Simulation summary

HSE run on Rh3Mg2Si (space group Cmmm), (010) surface, 19.0 Å thin film (remark: doubtful: it includes the strain energy of another functional's geometry) finished: surface energy = 1.94 J/m²
GGA-PBEsol run on AmRbO2F2 (space group R-3m), (11-20) surface, 4.2 Å thin film finished: surface energy = 0.23 J/m²
LDA run on Sc2Se2Te (space group Immm), (100) surface, 7.8 Å film (remark: doubtful: it includes the strain energy of another functional's geometry) finished: surface energy = 0.89 J/m²
vdW-DF run on KTaO3 (space group C2/c), (001) surface, 10.5 Å film (remark: doubtful: it includes the strain energy of another functional's geometry) finished: surface energy = 0.57 J/m²